Relaxed structures from a DFT study of these cases:
- a C vacancy with added 4 H near the interface of nitrided SiO2 on the polar faces of 4H-SiC
- a C vacancy near the interface of nitrided SiO2 on the polar faces of 4H-SiC

They can include metastable forms and reference structures, such as a clean host or a free molecule. Learned potentials proposed many of the starting structures, and made any amorphous part.

A periodic cell (C82H7N13O62Si122, charge +1, net moment 1 μB), relaxed in HSE06:
286
Lattice="11.0972 0 0 -0.4268 11.089 0 -0.4669 -0.38 26.8402" pbc="T T T"
C 7.984 0.706 0.55
C 2.025 2.067 0.723
C 3.284 7.296 0.696
C 0.201 7.951 0.684
C 10.125 2.945 0.809
C 6.335 6.523 0.758
N 5.003 1.383 0.938
C 1.211 5.067 0.875
N 8.37 8.791 0.901
N 5.402 9.572 0.882
N 10.539 10.975 0.91
N 7.091 3.615 0.985
N 4.191 4.291 0.989
N 9.244 5.83 1.025
N 2.446 10.255 0.956
Si 9.723 1.139 1.31
Si 5.024 7.859 1.288
Si 1.988 8.555 1.333
Si 10.042 9.293 1.298
Si 7.101 10.012 1.258
Si 1.572 0.33 1.361
Si 6.679 1.909 1.353
Si 3.756 2.595 1.367
Si 0.761 3.34 1.426
Si 8.771 4.142 1.438
Si 5.839 4.784 1.444
Si 2.943 5.523 1.431
Si 8.043 7.083 1.411
Si 4.136 10.764 1.367
Si -0.165 6.256 1.472
C 9.674 1.139 3.213
C 6.706 1.865 3.245
C 4.991 7.777 3.204
C 1.988 8.502 3.232
C 10.121 9.244 3.213
C 7.127 10.033 3.188
C 1.572 0.386 3.253
C 3.709 2.599 3.264
C 0.741 3.345 3.294
C 8.825 4.095 3.307
C 5.851 4.834 3.312
C 2.879 5.57 3.301
C -0.126 6.296 3.324
C 7.975 7.064 3.289
C 4.14 10.739 3.254
Si 8.835 10.491 3.842
Si 6.28 0.147 3.867
Si 3.284 0.877 3.879
Si 0.287 1.616 3.865
Si 8.401 2.359 3.886
Si 5.422 3.095 3.897
Si 2.449 3.836 3.907
Si 10.539 4.571 3.916
Si 7.551 5.336 3.924
Si 4.58 6.069 3.906
Si 1.586 6.79 3.902
Si 9.684 7.546 3.906
Si 6.694 8.304 3.861
Si 3.708 9.009 3.855
Si 0.716 9.742 3.863
C 6.288 0.146 5.763
C 3.286 0.879 5.776
C 0.279 1.626 5.752
C 8.404 2.359 5.784
C 5.426 3.098 5.793
C 2.44 3.839 5.797
C 10.536 4.584 5.8
C 7.549 5.332 5.807
C 4.576 6.068 5.797
C 1.583 6.79 5.793
C 9.683 7.547 5.798
C 6.691 8.288 5.773
C 3.711 9.007 5.763
C 0.722 9.741 5.764
C 8.835 10.484 5.753
Si 1.557 0.391 6.334
Si 9.678 1.115 6.38
Si 6.703 1.864 6.407
Si 3.723 2.604 6.393
Si 0.718 3.35 6.371
Si 8.822 4.092 6.397
Si 5.846 4.83 6.419
Si 2.874 5.568 6.408
Si -0.133 6.316 6.403
Si 7.974 7.057 6.416
Si 4.992 7.789 6.414
Si 2.006 8.511 6.391
Si 10.115 9.267 6.408
Si 7.129 10.002 6.398
Si 4.161 10.737 6.364
C 1.546 0.412 8.209
C 4.171 10.736 8.249
C 9.679 1.109 8.267
C 6.697 1.866 8.304
C 3.716 2.606 8.3
C 0.702 3.367 8.273
C 8.815 4.098 8.274
C 5.84 4.822 8.314
C 2.875 5.565 8.293
C -0.134 6.323 8.286
C 7.98 7.05 8.313
C 4.991 7.779 8.314
C 2.006 8.512 8.297
C 10.125 9.273 8.314
C 7.129 9.996 8.298
Si 2.435 10.273 8.733
Si 1.986 2.131 8.753
Si 10.062 2.841 8.847
Si -0.125 -0.091 8.936
Si 7.976 0.629 8.929
Si 4.997 1.357 8.933
Si 7.123 3.594 8.932
Si 1.16 5.116 8.877
Si 9.265 5.811 8.927
Si 6.273 6.547 8.945
Si 8.416 8.775 8.941
Si 5.426 9.495 8.941
Si 4.142 4.33 8.955
Si 3.291 7.28 8.957
Si 0.299 8.034 8.951
H 2.532 1.11 10.218
H 2.455 10.553 10.177
C 10.075 2.821 10.698
C 1.174 5.068 10.74
C 7.972 0.626 10.829
C 4.997 1.337 10.842
C 2.097 1.952 10.808
C 7.141 3.584 10.828
C 9.278 5.792 10.828
C 6.284 6.528 10.842
C 8.437 8.768 10.838
C 5.459 9.463 10.847
C -0.156 -0.08 10.857
C 4.154 4.287 10.868
C 3.295 7.204 10.864
C 0.3 8.005 10.861
Si 0.696 3.316 11.119
Si 9.667 1.144 11.442
Si 8.861 4.062 11.431
Si 7.999 7.038 11.438
H 3.087 9.607 11.367
Si 6.705 1.861 11.451
Si 3.762 2.576 11.525
Si 5.875 4.808 11.486
Si 2.856 5.496 11.499
Si -0.117 6.259 11.486
Si 4.997 7.731 11.498
Si 10.13 9.267 11.489
Si 7.145 9.985 11.463
Si 2.001 8.369 11.58
H 1.645 10.18 11.557
Si 4.247 10.701 11.563
Si 1.404 0.405 11.777
C 0.768 3.265 12.845
C 9.722 1.168 13.339
C 6.688 1.874 13.322
C 8.913 4.038 13.341
C 8.009 7.048 13.3
C 3.7 2.591 13.412
C 5.915 4.816 13.396
C 2.829 5.478 13.431
C -0.117 6.235 13.43
C 4.975 7.706 13.419
C 1.97 8.441 13.445
C 10.127 9.301 13.401
C 7.121 10 13.352
C 4.158 10.699 13.439
C 1.546 0.433 13.679
Si 8.408 2.353 13.932
Si 2.218 3.721 13.887
Si -0.364 4.376 13.856
Si 7.675 5.322 13.923
Si 6.279 0.155 13.994
Si 0.327 1.853 13.97
Si 5.441 3.119 14.021
Si 9.685 7.565 13.967
Si 6.709 8.25 13.975
Si 3.695 8.953 13.976
Si 8.811 10.546 13.96
Si 3.345 0.877 14.079
Si 4.561 5.943 14.062
Si 1.569 6.692 14.125
Si 0.716 9.705 14.145
C 0.715 3.345 15.168
O 7.969 5.432 15.531
H 6.722 8.243 15.454
O 8.417 2.198 15.568
O 3.496 8.889 15.594
O 8.578 10.747 15.59
N 6.34 0.423 15.724
O 3.673 0.975 15.688
O 4.551 5.659 15.695
N 9.521 7.748 15.677
N 5.404 3.105 15.771
N 1.629 6.738 15.894
N 0.748 9.374 15.868
Si 7.961 0.767 16.218
Si 5.098 1.474 16.334
H 0.679 3.358 16.253
Si 2.141 8.376 16.329
Si 8.994 6.294 16.441
O 10.355 5.41 16.716
Si -0.617 8.735 16.736
Si 5.019 4.494 16.752
Si 0.604 6.212 17.215
O 6.123 5.182 17.72
O 8.222 6.761 17.746
O 7.96 0.885 17.791
O 3.922 3.921 17.838
O 0.021 7.638 17.752
O 9.775 9.664 17.848
O 4.953 1.536 17.943
O 2.595 8.356 17.85
Si 6.881 6.351 18.537
O 1.154 5.619 18.636
O 5.971 7.678 18.698
O 0.29 0.634 18.824
Si 4.005 2.586 18.772
O 2.535 1.953 18.948
Si 10.021 10.459 19.232
Si 7.638 0.381 19.287
O 6.043 10.34 19.308
Si 2.476 8.826 19.377
O 2.068 10.388 19.356
Si 1.734 0.714 19.561
Si 5.548 8.844 19.743
O 9.011 -0.26 19.794
O 7.449 5.809 19.936
O 3.959 8.778 19.997
O 10.147 6.202 20.137
Si 0.685 6.355 20.05
O 1.441 7.811 20.111
O 7.42 1.722 20.152
O 4.607 2.815 20.24
O -0.367 9.808 20.572
Si 8.808 5.51 20.764
O 8.924 3.884 20.868
O 6.238 8.465 21.143
O 1.438 0.852 21.159
Si 7.917 2.703 21.35
O 1.192 5.637 21.413
Si 5.123 2.62 21.756
Si 0.217 10.681 21.833
O 6.546 3.38 21.903
O 5.428 1.078 22.168
O 8.568 6.121 22.228
O 7.615 10.423 22.172
O 8.646 1.838 22.511
Si 6.618 9.21 22.507
O 10.535 0.069 22.768
O 3.99 3.128 22.77
O 1.262 9.919 22.809
Si 8.98 0.334 23.008
Si 1.293 5.773 23.013
O 5.325 9.815 23.252
O 7.34 8.157 23.448
Si 5.284 0.236 23.541
Si 7.729 6.607 23.497
O 2.34 6.917 23.459
O 1.836 4.37 23.564
O 6.397 5.708 23.684
O -0.095 6.118 23.753
O 3.728 0.214 23.89
Si 3.19 3.666 24.051
Si 2.035 10.361 24.167
O 8.634 0.02 24.576
O 4.581 7.321 24.697
O 6.147 0.863 24.782
O 4.199 4.686 24.795
Si 5.292 5.869 24.837
O 8.636 6.538 24.812
Si 2.987 7.527 24.796
O 2.555 9.056 24.939
O 1.51 0.141 25.135
O 2.654 2.54 25.083
Si 10.121 6.053 25.104
O -0.049 2.174 25.224
O 8.272 2.369 25.363
Si 7.606 0.867 25.511
O 9.975 4.477 25.487
Si 1.427 1.662 25.684
Si 9.734 2.917 25.829
O 2.535 6.716 26.137
O -0.299 7.144 26.137
O 6.112 5.879 26.223
H 0.785 4.696 26.626
